Calculated properties

Task: estimate the ωB97X-D3(BJ) result for the gas-phase oxidative addition of HCl to Ir(CH2CHCH2)(CO)3 to form IrH(CH2CHCH2)Cl(CO)3 (remark: the path may end in a higher isomer of the product).
Answer: ΔSr(T = 298 K, P = 1 bar) -128.4 J/(mol K) and ZPE correction to ΔH_rxn 8.9 kJ mol⁻¹

Task: estimate the transition-state theory on ωB97M-V//r2SCAN+rVV10 result for the reaction Mo(CO)6 → Mo(CO)5* + CO at a full inhibitor layer of butyl(dimethylamino)dimethylsilane (bound by SiMe2(nBu)(NMe2) + H* → SiC6H15* + C2H7N; 2.7 per nm²), less one molecule per cell, on OH-terminated amorphous Al2O3 (7.2 OH nm⁻²) (lateral cell area 1.11 nm², under 10 Pa of gas) (remark: not checked against measurements; one patch of a glass that a learned potential made; the reference layer relaxed to a lower form; the slab has a lower form; with estimated vibrations).
Answer: log10 of the net rate per site in s⁻¹ at 150 °C, for this reaction in the absence of competing ones -14.6, log10 of the net rate per site in s⁻¹ at 250 °C, for this reaction in the absence of competing ones -11.9 and log10 of the net rate per site in s⁻¹ at 350 °C, for this reaction in the absence of competing ones -10.0

Q: What does r2SCAN-D4//ωB97X-D3(BJ) give for the gas-phase ion-pair formation e⁻ + SH(OEt) → SH⁻ + OEt⁺ (rearranged) + e⁻ (remark: not checked against measurements)?
A: The thermochemical onset at 0 K is 6.53 eV.

Q: What does harmonic transition-state theory on r2SCAN+rVV10//rev-vdW-DF2 give for the reaction TiCpCl* → TiCl* + (Cp)* on Si-terminated TiSi(210) (axes b < c < a) (remark: the same calculation in rev-vdW-DF2 missed its lab check on barriers; DFT didn't follow the whole path)?
A: The log10 of the rate constant of the forward reaction in s⁻¹ at 200 °C is -5.1, the log10 of the rate constant of the forward reaction in s⁻¹ at 300 °C is -1.8, the log10 of the rate constant of the forward reaction in s⁻¹ at 400 °C is 0.5 and the log10(k_rev/s⁻¹) at 300 °C, per site at unit coverages is 10.5.